{"compound": "oxygen vacancy (V_O) in low-density amorphous InGaZnO4 (ρ = 5.24 g/cm³)", "system": "168-atom supercell, sample 5, E_F at the CBM, referenced to ½O2", "method": "r2SCAN meta-GGA", "remark": "a learned potential made the glass; not checked against measurements; corrected for the glass's own relaxation", "lowest defect formation energy over all sites, charge state +2 [eV]": 1.91}
{"compound": "NH* → H* + N* on Mo(110)", "method": "RPBE//rev-vdW-DF2", "remark": "not checked against measurements", "reaction energy at infinite separation of the adsorbed species [eV]": -0.20}
{"compound": "fcc La", "space_group": "Fm-3m", "system": "r2SCAN structure", "method": "LAK + Boltzmann transport with a constant relaxation time", "remark": "the same calculation in r2SCAN missed its lab check on Hall coefficients for a constant mean free path; the structure isn't fully relaxed; the lattice has imaginary phonons at 295 K in one or more functionals", "ordinary Hall coefficient R_0 in the weak-field limit at 295 K (negative for electron-like carriers) [×10⁻¹⁰ m³/C]": -0.342}
{"compound": "Al", "space_group": "Fm-3m", "system": "Mg-O pair (Mg on Al's site and interstitial O), 108-site supercell", "method": "r2SCAN meta-GGA", "remark": "not checked against measurements", "binding energy E_b in the most energetically favorable arrangement identified (positive values indicate attraction) [eV]": 0.221}
{"compound": "amorphous ternary oxide containing indium and gallium in a mole ratio of 1 to 2", "system": "Ga atom (bonded to 4 O; to 5 O without the defect; 2.16 Å from the defect) at an O vacancy holding two H (charge +2; as one H on metal and a hydroxyl; the missing O was bonded to 1 In and 2 Ga; nearest metals Ga at 1.8 Å, In at 2.1 Å, Ga at 2.2 Å, In at 3.3 Å and Ga at 3.6 Å)", "method": "r2SCAN meta-GGA", "remark": "not checked against measurements; a learned potential made the glass; the structure isn't a minimum in HSE06; without the cell's charged background, about 0.2 eV higher per unit of positive charge; with the core hole its sign may differ", "Ga 1s binding energy shift in the initial-state approximation, relative to the Ga mean in the pristine film [eV]": 0.33, "ΔE_B(Ga 1s, initial state) with respect to the same site in the defect-free cell [eV]": 0.22}
{"compound": "vapor-phase elimination of atomic H from CH3CHFCH3 to give CH3CFCH3", "system": "parent molecule: 2-fluoropropane", "method": "PBE0-D3(BJ)//ωB97X-D3(BJ)", "remark": "not checked against measurements", "D_0 [eV]": 3.92}
{"compound": "Zr-substitutional Ta in freestanding ML 1T-ZrS2", "method": "r²SCAN+rVV10", "remark": "such values missed their lab check", "(0/+1) CTL above the VBM [eV]": 1.21, "(0/+1) CTL below the CBM [eV]": 0.33, "vacuum-aligned ε(+1/0) [eV]": -5.59, "(-1/0) CTL above the VBM [eV]": 1.64, "(-1/0) CTL below the CBM [eV]": -0.10, "vacuum-aligned ε(0/-1) [eV]": -5.16}
{"compound": "amorphous In-Ga oxide (In:Ga = 1:1)", "system": "In atom (bonded to 6 O at 2.06 to 2.40 Å), defect-free, quenched sample 2", "method": "r2SCAN meta-GGA", "remark": "such values missed their lab check, which had only other elements; a learned potential made the glass", "¹¹⁵In quadrupolar coupling constant C_Q [MHz]": 251, "EFG tensor asymmetry": 0.76}
{"compound": "hydroxylated m-ZrO2(-111) with 4.5 × 10¹⁴ bridging OH/cm²", "system": "reaction [C2H3O2]* + MoO2Cl2 → Cl* + [C2H3O2]MoO2Cl* at a full inhibitor layer of acetic acid (bound by AcOH + OH* → C2H3O2* + H2O; 4.5 per nm²), less one molecule per cell,, 1.33 nm² supercell, gas pressure 10 Pa", "method": "transition-state theory on r²SCAN+rVV10", "remark": "not checked against measurements; from a constrained structure, not a true saddle; in the adsorbed product the ligand only bridges to the surface; the constraint may raise the top; the product can fall back, so it assumes a further step that takes 1 s; with estimated vibrations", "log10 of the site-normalised net rate (s⁻¹) at 250 °C, parallel reactions not considered": -14.2, "log10 of the site-normalised net rate (s⁻¹) at 400 °C, parallel reactions not considered": -11.0, "log10 of the site-normalised net rate (s⁻¹) at 550 °C, parallel reactions not considered": -10.6}
{"compound": "alpha-quartz SiO2", "space_group": "P3221", "system": "C on Si's site next to Mg on Si's site, charge -1, C1 symmetry, local vibrational mode: the highest of 2, mainly a stretch of O-C", "method": "r2SCAN meta-GGA", "remark": "its lab check passed, but had no case like this", "harmonic frequency ω [1/cm]": 1732, "harmonic LVM frequency (defect carbon as ¹³C instead of ¹²C) [1/cm]": 1688, "harmonic wavenumber after ¹⁶O → ¹⁸O isotopic substitution of one oxygen atom 1.22 Å from the defect's carbon [1/cm]": 1701}
{"compound": "OH⁻-mediated Si–Sn bond scission in the SiGeSn model cluster SiH3-SnH3 in water", "system": "associative pathway, 3 additional explicit waters, etchant concentration 1 mol/L", "method": "DLPNO-CCSD(T)/CBS//B3LYP-D4 plus ωB97M-V/SMD solvation", "remark": "this method missed its lab check; the change with temperature is unreliable", "log₁₀(k_TST/s⁻¹) per bond (80 °C, [etchant] = 1 M)": 2.8}
{"compound": "calcium difluoride", "space_group": "Fm-3m", "system": "Si substitutional on Ca (Si_Ca), Δμ_i = 0 for all elements, relative to the elemental phases", "method": "r²SCAN with HSE06 band edges", "remark": "not checked against measurements", "formation energy (E_F = E_g/2) [eV]": 4.64, "preferred defect charge q with the electron chemical potential at mid-gap [e]": 2}